{"formula": "(10-16)-oriented Co₂NbAl surface", "sg": "P6₃/mmc, #194", "xc": "r2SCAN", "work function Φ [eV]": 3.89}
{"formula": "ThAl4C4", "sg": "P2/m", "xc": "r2SCAN", "enthalpy of formation [eV per atom]": -0.15}
{"formula": "Sr₂LaTaO₆", "sg": "P2₁/c, #14", "xc": "r2SCAN", "total magnetic moment per atom [μB per atom]": 0.00}
{"formula": "ordered LiSb₀.₅As₀.₅", "sg": "I-4, #82", "xc": "r2SCAN", "theoretical band gap E_g [eV]": 0.69}
{"formula": "Sr4Bi3", "sg": "I-43d", "xc": "r2SCAN+rVV10", "bulk modulus K [GPa]": 33}
{"formula": "(H3O)Ti2O3(HF)F3·2H2O", "sg": "P21", "case": "no spin", "xc": "r2SCAN+rVV10", "average volume per atom [Å3/atom]": 9.3}
{"formula": "HgZn₂Si₃As₆", "sg": "C2, #5", "xc": "evGW0", "theoretical band gap E_g [eV]": 1.61}
{"formula": "Sn₅O₆", "sg": "P2₁/c, #14", "case": "ion: O, by: vacancy, directions: 1", "xc": "a learned potential (on structures that it relaxed and DFT didn't)", "ML-potential V_O hopping barrier E_mig for the easiest percolating pathway [eV]": 0.21}
{"formula": "GeAs", "sg": "R3m", "xc": "r2SCAN", "enthalpy of formation [eV per atom]": 0.04}
{"formula": "Al₃AsP₂", "sg": "Cmc2₁, #36", "xc": "the study of doping limits (r2SCAN, against HSE06's band edges)", "p-type doping limit above the VBM [eV]": -0.38, "n-type doping limit below the CBM [eV]": -0.36, "higher of the two doping limits, each measured into the gap from its band edge [eV]": -0.36}
{"formula": "(001)-oriented ZrSn₂ surface", "sg": "Fddd, #70", "xc": "r2SCAN", "work function Φ [eV]": 3.98}
{"formula": "Rb₂Hf₆N₉", "sg": "P-31m, #162", "xc": "r2SCAN", "average volume per atom [Å3/atom]": 15.4}